{"formula": "Li2Ca2BrCl5", "sg": "#1", "xc": "MACE-MPA-0 (machine-learned potential)", "cell volume per atom [Å^3/atom]": 25}
{"formula": "LaZnPO", "sg": "#129", "xc": "DFT (r2SCAN)", "cell volume per atom [Å^3/atom]": 18}
{"formula": "barium osmium bismuth oxide Ba2OsBiO6", "sg": "#148", "xc": "hybrid DFT (HSE06)", "remark": "not the ground state", "cell volume per atom [Å^3/atom]": 15}
{"formula": "Ir4PdPt3", "sg": "I4/mmm", "xc": "DFT (PBEsol)", "cell volume per atom [Å^3/atom]": 14}
{"formula": "Sn3Pt2S8Se2", "sg": "#156", "case": "ε_[11-20] = -1%, uniaxial", "xc": "optPBE-vdW", "cell volume per atom [Å^3/atom]": 23}
{"formula": "strontium gold silicide SrAuSi3", "sg": "#42", "xc": "PET-OMat-S (machine-learned potential)", "cell volume per atom [Å^3/atom]": 20}
{"formula": "magnesium lanthanum tin oxide MgLa2SnO6", "sg": "#148", "xc": "DFT (r2SCAN)", "cell volume per atom [Å^3/atom]": 13}
{"formula": "NiZnGe", "sg": "P4/nmm", "xc": "SG4", "cell volume per atom [Å^3/atom]": 14}